When RbK2GdV2O8 in P-3m1 is calculated with r²SCAN+U (remark: the magnetic order is undecided), the largest atomic moment is 6.85 μB, the magnetisation is 0.34 T and the lead of parallel spins over the best other order is 0.0 meV per magnetic atom.
We ran DFT-r2SCAN on Ti4Zn2O in C2/m and found that its largest atomic moment is 0.41 μB, its magnetisation is 0.00 T, its size of the spin polarisation at Fermi level is 0.00 % and its lead of parallel spins over the best other order is -11 meV per magnetic atom.
When NiAu(CN)4 in Cmcm is calculated with r²SCAN+rVV10, the largest atomic moment is 0.53 μB, the magnetisation is 0.00 T and the lead of parallel spins over the best other order is -5 meV per magnetic atom.
When Y4Mo4O11 in Pbam is calculated with r²SCAN+U, the largest atomic moment is 1.46 μB and the magnetisation is 0.00 T.
When NiAsO3 in P1 is calculated with DFT-HSE06, the largest atomic moment is 1.72 μB, the magnetisation is 0.00 T and the lead of parallel spins over the best other order is -6 meV per magnetic atom.
We ran r²SCAN+U on Magnéli phase Ti9O17 and found that its largest atomic moment is 0.58 μB, its magnetisation is 0.00 T and its lead of parallel spins over the best other order is -7 meV per magnetic atom.
We ran DFT-r2SCAN on PtSc7W12O48 in P1 (remark: the magnetic order is undecided) and found that its largest atomic moment is 0.52 μB, its magnetisation is 0.01 T and its lead of parallel spins over the best other order is 0.0 meV per magnetic atom.
When CuMg7In8F40 in P-1 is calculated with DFT-r2SCAN (remark: the magnetic order is undecided), the largest atomic moment is 0.80 μB, the magnetisation is 0.02 T and the lead of parallel spins over the best other order is 0.0 meV per magnetic atom.